monoclinic zirconia (space group P2_1/c, no. 14), F_i-Cl_O, charge -1, spin 1/2, on the O site with 3 Zr at a mean 2.09 Å, about C1 symmetry, nucleus: Zr with 7 O at 2.06 to 2.28 Å, 3.16 Å from the atom with the most spin
functional: PBEsol on HSE06 geometries
remark: not checked against measurements
⁹¹Zr nuclear quadrupole coupling constant (NQCC): -10.6 MHz